DFT results

We ran HISS on a (100)-oriented film of Ba<sub>2</sub>SrS<sub>3</sub> (around 11 Å thick, {110} surface in the parent cubic setting, substitutional Ra on the outermost Ba sites) and found that its electron affinity (EA) is 1.4 eV.
We ran PBEsol on the (100) surface of In4GaNAs4 in I-4 (4.5 Å film) and found that its electron affinity (EA) is 4.6 eV.
When a two-dimensional crystal of monoclinic Mn<sub>2</sub>SnS<sub>6</sub> in No. 12 (1L nanosheet) is calculated with HISS, the electron affinity (EA) is 5.6 eV.
We ran r2SCAN+D3(BJ) on a two-dimensional crystal of monoclinic VSn<sub>2</sub>S<sub>4</sub>Se<sub>2</sub> in No. 12 (thickness of 2 layers) and found that its electron affinity (EA) is 6.2 eV.